Computed values

According to HSE06, orthorhombic FeSi$_2$ (-3% (010) biaxial strain, out-of-plane dimension fixed) has a mean distance to the nearest neighbour of 2.256 Å, a shortest distance from Fe to its first shell of neighbours of 2.254 Å and a longest distance from Fe to its first shell of neighbours of 2.371 Å.

According to r2SCAN+rVV10, ZrMo$_3$Se$_2$Te$_6$ (P3m1) (lattice fixed to that of TiMo$_3$Se$_2$Te$_6$) has a mean distance to the nearest neighbour of 2.696 Å and a mean distance from the Zr site to its 6 nearest neighbours of 2.765 Å.

According to r²SCAN, Pt3Si (C2/m) (+1.5% biaxial strain in the (001) plane, other dimensions held) has a mean distance to the nearest neighbour of 2.394 Å, a shortest distance from Pt to its first shell of neighbours of 2.352 Å and a longest distance from Pt to its first shell of neighbours of 3.181 Å.

According to r²SCAN, Pd$_2$Cu$_2$Sn (C2/m) (+3% (001) biaxial strain, out-of-plane dimension fixed) has a mean distance to the nearest neighbour of 2.658 Å, a shortest distance from Pd to its first shell of neighbours of 2.720 Å and a longest distance from Pd to its first shell of neighbours of 2.972 Å.

At the r²SCAN level, Zr3Pd2Si3 (Cmcm) (on the lattice of Zr3Co2Si3) shows a mean distance to the nearest neighbour of 2.469 Å and a mean distance from the Pd site to its 4 nearest neighbours of 2.393 Å.

According to r²SCAN, Pd$_7$AuIn$_4$ (P$\bar{6}$m2) (lattice fixed to that of Ni$_7$AuIn$_4$) has a mean distance to the nearest neighbour of 2.556 Å and a mean distance from the Pd site to its first shell of neighbours of 2.777 Å.

According to r²SCAN, orthorhombic NiGe (Pnma) (+0.75% shear strain between [010] and [100]) has a mean distance to the nearest neighbour of 2.324 Å, a shortest distance from Ge to its first shell of neighbours of 2.324 Å and a longest distance from Ge to its first shell of neighbours of 2.487 Å.

According to GGA-PBEsol, CoW (Pm$\bar{3}$m) (lattice fixed to that of CoFe) has a mean distance to the nearest neighbour of 2.425 Å and a mean distance from the W site to its 8 nearest neighbours of 2.425 Å.

According to r²SCAN, Au$_3$Pd (I4/mmm) (lattice fixed to that of Au$_3$Cu) has a mean distance to the nearest neighbour of 2.828 Å and a mean distance from the Pd site to its 12 nearest neighbours of 2.837 Å.

At the r²SCAN level, Ni5Si (C2/m) (on the lattice of Cu5Si) shows a mean distance to the nearest neighbour of 2.487 Å and a mean distance from the Ni site to its 12 nearest neighbours of 2.543 Å.

According to r²SCAN, Ba$_2$MnTaO$_6$ (Fm$\bar{3}$m) (lattice fixed to that of Ba$_2$YbTaO$_6$) has a mean distance to the nearest neighbour of 2.234 Å and a mean distance from the Mn site to its 6 nearest neighbours of 2.155 Å.

According to r²SCAN, CaCuO$_2$ (Cmmm) (+3% (010) biaxial strain, out-of-plane dimension fixed) has a mean distance to the nearest neighbour of 2.086 Å, a shortest distance from O to its first shell of neighbours of 1.949 Å and a longest distance from O to its first shell of neighbours of 1.980 Å.

According to GGA-PBEsol, ScGaO$_3$ (R$\bar{3}$) (lattice fixed to that of ScAlO$_3$) has a mean distance to the nearest neighbour of 1.930 Å and a mean distance from the Ga site to its 6 nearest neighbours of 1.921 Å.

At the r²SCAN level, W2N (P42/mnm) (on the lattice of Ti2N) shows a mean distance to the nearest neighbour of 1.975 Å and a mean distance from the W site to its 3 nearest neighbours of 2.085 Å.

According to r²SCAN, K3NaNb4O12 (Im-3m) (-3.6% biaxial strain in the (111) plane, other dimensions held) has a mean distance to the nearest neighbour of 2.098 Å, a shortest distance from Nb to its first shell of neighbours of 1.944 Å and a longest distance from Nb to its first shell of neighbours of 1.945 Å.

At the GGA-PBEsol level, Mg$_5$Ni$_3$O$_8$ (R$\bar{3}$m) (120° spin structure) shows a mean distance to the nearest neighbour of 2.084 Å.

At the r²SCAN level, CdGeBi2 (I-42d) (on the lattice of HgGeBi2) shows a mean distance to the nearest neighbour of 2.803 Å and a mean distance from the Cd site to its 4 nearest neighbours of 2.908 Å.

According to HSE06, SnZrO$_3$ (Amm2) (+1% (010) biaxial strain, out-of-plane dimension fixed) has a mean distance to the nearest neighbour of 2.049 Å, a shortest distance from O to its first shell of neighbours of 2.004 Å and a longest distance from O to its first shell of neighbours of 2.280 Å.

At the HSE06 level, Hg$_2$Zn$_5$S$_5$Se$_2$ (R3m) (+1.6% (0001) biaxial strain, out-of-plane dimension fixed) shows a mean distance to the nearest neighbour of 2.412 Å, a shortest distance from S to its first shell of neighbours of 2.352 Å and a longest distance from S to its first shell of neighbours of 2.558 Å.

According to r²SCAN, Ca$_2$In (P$\bar{6}$2m) (lattice fixed to that of Sr$_2$In) has a mean distance to the nearest neighbour of 3.537 Å and a mean distance from the Ca site to its first shell of neighbours of 3.880 Å.

At the r²SCAN level, TaCu$_2$ (Fd$\bar{3}$m) (+1.6% (110) biaxial strain, out-of-plane dimension fixed) shows a mean distance to the nearest neighbour of 2.582 Å, a shortest distance from Cu to its first shell of neighbours of 2.429 Å and a longest distance from Cu to its first shell of neighbours of 2.468 Å.

According to GGA-PBEsol, breathing pyrochlore CuInCr$_4$Se$_8$ (noncollinear tetrahedral spin configuration) has a mean distance to the nearest neighbour of 2.483 Å.

According to r²SCAN, W5S6 (P-31c) (on the lattice of Cr5S6) has a mean distance to the nearest neighbour of 2.463 Å and a mean distance from the W site to its 6 nearest neighbours of 2.514 Å.

According to r²SCAN, Ba$_2$Ni$_2$Al (Immm) (lattice fixed to that of Ca$_2$Ni$_2$Al) has a mean distance to the nearest neighbour of 2.645 Å and a mean distance from the Ba site to its 15 nearest neighbours of 3.272 Å.